Calculated properties

With r2SCAN+rVV10, we obtain for Ba5IrBi2 intermetallic (Pnma, orthorhombic) an energy of formation of -0.86 eV/atom. With r2SCAN+rVV10, we obtain for yttrium telluride (Y7Te2) (Pnma, orthorhombic) an energy of formation of -0.67 eV/atom.